Simulation summary

crystal, theory, calculated band gap [eV]
β-strontium cyanamide, r2SCAN+rVV10, 3.46